Crystal, Symmetry, System, Functional, Remark, Result
CsRbAl2S4, C2, -, r2SCAN+SOC, -, mean atomic volume 30.1 A^3/atom
MnRh₂Al₃, P4/mmm, ε_biax = +2% in the (110) plane, PBEsol, -, net spin moment 0.29 μB/atom
AcLaTl₂Se₂S₂, P2/m, shear strain of +0.75% between the [010] and [100] directions, r2SCAN-L, -, elastic strain energy 0.104 meV/atom; shear stress τ 0.184 GPa
Cu5Sn, F-43m, -, MS-B86bl, -, mean atomic volume 13.3 A^3/atom
triiron aluminide, Fm3̄m, ε_biax = -1% in the (001) plane, PBEsol, -, minimum optical phonon frequency ω_min at the Γ point (imaginary modes negative) 216.7 cm-1
fluorite-type PtSn2, Fm-3m, -, BEEF-vdW, -, calculated VBM–CBM gap 0.00 eV
La3InO, P4/mmm, -, PBEsol, without LO-TO splitting, maximum zone-center phonon frequency (no LO-TO splitting) 333 cm-1
Mg₄ZnS₅, R3m, -, LDA, -, mean atomic volume 21.6 A^3/atom
CoCu, P6₃/mmc, -, MACE-MPA-0 (machine-learned potential), -, mean atomic volume 11.5 A^3/atom
Zr4Ga2CN, P-3m1, -, r2SCAN, -, D_calc 6.646 g/cc; average nearest-neighbor distance 2.447 Å; a 3.308 Å; length of lattice vector c 13.98 Å; average distance from the Zr site to its 3 nearest neighbors 2.285 Å
AgCuAl₂Se₄, I4̄2m, -, GW (G0W0@HSE06), -, calculated minimum direct band gap 1.968 eV
B₂AsSb, P4̄m2, -0.75% axial strain in the [001] direction, PBEsol, -, mean atomic volume 15.6 A^3/atom
D022 vanadium trialuminide, -, shear strain of +6.75% between the [100] and [001] directions, r2SCAN, without LO-TO splitting, maximum zone-center phonon frequency (no LO-TO splitting) 406 cm-1
K2SrSnS4, I-42m, -4.5% biaxial strain in the (001) plane, DD-PBE0, -, calculated VBM–CBM gap 3.94 eV
Pb₂MnI₆, P3̄1m, -, LDA, -, elastic stiffness coefficient c33 26.53 GPa; elastic stiffness coefficient c44 7.37 GPa; isotropic Poisson ratio (VRH) 0.313
GaAlSe₃, Cmc2₁, -, r2SCAN+D3(BJ), -, a 3.778 Å; unit-cell parameter b 19.52 Å; length of lattice vector c 6.180 Å; D_calc 4.861 g/cc; average nearest-neighbor distance 2.410 Å; mean nearest-neighbour (NN) distance of selenium for a coordination number of 3 2.494 Å
Zr4AlSn, I422, -, HSE06, -, calculated VBM–CBM gap 0.00 eV
Zr₃Ta₆B₂C, C2/m, -, r2SCAN, -, calculated VBM–CBM gap 0.00 eV
CaYIr₄, F4̄3m, ε_biax = +2% in the (001) plane, PBEsol, -, density of states within about 0.2 eV of the Fermi energy 0.904 states/eV per atom; elastic strain energy 11.02 meV/atom; mean in-plane stress σ∥ (positive = tensile) 4.984 GPa
Ti3W2Al, P4/mmm, -, r2SCAN+SOC, -, calculated VBM–CBM gap 0.00 eV
BaCuO2, Cmcm, -, HSE06, -, formation energy per atom -1.61 eV/atom
copper indium telluride, R3m, -, MS-B86bl, doubtful: it includes the strain energy of another functional's geometry, total-energy difference E − E_I4̄2d 46.98 meV/atom
Al₂PSb, Pmc2₁, -1.2% axial strain in the [001] direction, r2SCAN, doubtful, average electronic part of the relative permittivity 8.992; direction-averaged n(0) 2.999
vacancy-ordered double perovskite Cs2HfBr6, Fm-3m, -, HSE06, -, mean atomic volume 38.2 A^3/atom